DFT results

molybdenum phosphide (space group P-6m2, #187), suspended (0001)-oriented film, 1.75 nm in thickness,, 11 atomic layers thick, Mo-terminated top and bottom, current in the [11-20] direction at 300 K / PBEsol + non-self-consistent spin-orbit coupling on rescaled r2SCAN geometries (remark: not checked against measurements) / width-normalized ballistic conductance: 13.8 G₀/nm / ballistic conductance per unit cross-sectional area: 0.614 ×10¹⁵ S/m² / ballistic conductance per unit area relative to bulk: 0.978 / fraction of bulk conductivity at the same constant scattering time: 0.618
alpha-cristobalite SiO2 (101) surface, single silanol coverage 4.9 /nm², reaction O-Ru(C5H5)* + HCOOH → O-Ru(O2CH)* + CpH (co-reactant's ligand exchange; following O-H* + RuCp2 → O-Ru(C5H5)* + CpH; the grafted Ru is bonded to one O and one OH of the surface), slab model with a 1.63 nm² lateral cell / ωB97M-V//r2SCAN+rVV10 (remark: not checked against measurements) / adsorption energy before reaction (negative if bound): -0.93 eV
CF2/NH-terminated TiN(111), NH filling the next N layer, molecular adsorption, coverage 1.08 nm⁻² / vdW-DF2 (remark: an idealized termination; at best metastable, as a reacted form is lower in r2SCAN+rVV10) / shortest bond length between an C atom of the adsorbate and an Ti atom of the surface: 2.15 Å
gaseous Se(tBu)Cl⁺, doublet, cation of: (tert-butyl)chloroselenium / ωB97X-D3(BJ) / net Hirshfeld charge on the Se atom: 0.53 e / net charge on the tert-butyl ligand from Hirshfeld population analysis: 0.33 e / net Hirshfeld charge on the Cl atom: 0.14 e / Hirshfeld spin density on Se: 0.75 / Hirshfeld spin population on the tert-butyl ligand: 0.07 / Hirshfeld spin density on Cl: 0.18